Calculated properties

r2SCAN+U run on rhombohedral Ag2 Ni1 O6 Te1 [R3] finished: E_f = -0.79 eV atom⁻¹
HSE06 run on trigonal Ga1 N1 [P3m1] finished: E_f = -0.39 eV atom⁻¹ [experimental value: Ga1 N1 (P63mc): formation enthalpy -37.7 kcal/mol, or -0.817 eV/atom (standard heat of formation extracted from N2 equilibrium pressure curve, equilibrium N2 pressure)]
r2SCAN+U run on triclinic Ba5 Cu7 K7 O12 [P-1] finished: E_f = -1.69 eV atom⁻¹
r2SCAN+rVV10 run on rhombohedral Ge5 Li12 Mg4 Pd5 Te3 [R3m] finished: E_f = -0.69 eV atom⁻¹
r2SCAN run on rhombohedral C3 Hf2 Zr6 [R-3m] finished: E_f = -0.59 eV atom⁻¹
PBEsol run on rhombohedral C13 Li2 Si13 [R3m] finished: E_f = -0.22 eV atom⁻¹
rev-vdW-DF2 run on orthorhombic Br1 Cs2 N1 O3 [Imm2] finished: E_f = -1.31 eV atom⁻¹
r2SCAN+rVV10 run on orthorhombic Mg1 Mo1 O6 Te1 [P21212] finished: E_f = -2.05 eV atom⁻¹